PBE predicts that the neutral hafnium vacancy (V_{Hf}) (site 1 of 4) in hafnium nitride Hf4N3 [#160] (28-atom host supercell) has a density of states within about 0.4 eV of the Fermi level of 0.387 states/eV per atom.

PBE gives a (11-20)-oriented surface of barium disilicide (BaSi2) [#191] (6.1 Å thick) a work function of 2.84 eV.

PET-OMat-S+D3(BJ) (machine-learned potential) predicts that a 2D sheet of magnesium calcium chloride Mg2CaCl6 [#12] (1 layer thick) has a cleavage energy of 0.20 J/m2.

PBE predicts that the neutral silicon vacancy (V_{Si}) (site 1 of 2) in ordered Ba0.5Sr0.5Si2 [#10] (24-atom supercell, elemental reference states) (remark: doubtful: it includes the strain energy of another functional's geometry) has a formation energy of 0.81 eV.

PBEsol gives the neutral oxygen vacancy (V_{O}) in SbFeO3 [#160] (30-atom host supercell) a mean outward shift of the defect site's first shell of neighbours of 0.317 Å and a largest shift of a host atom of 0.611 Å.

rev-vdW-DF2 predicts that ordered Hg0.4Zn0.6S (11-20) [#160] (5.9 Å thick) has an ionization potential of 6.11 eV.

revPBE predicts that a (11-20)-oriented surface of titanium cobalt copper antimonide Ti2CoCuSb2 [#160] (6.3 Å thick) has a work function of 4.11 eV.

PBEsol predicts that a boron-on-carbon substitution (B_{C}) (site 1 of 2) in zirconium aluminum carbide Zr5Al2C3 [#12] (1 of 9 replaced) has a lattice constant a of 5.732 Å, a lattice constant b of 3.310 Å, a lattice constant c of 17.32 Å, a mean distance from the doped site to its 6 nearest neighbours of 2.351 Å and a change in volume per atom of 0.883 %.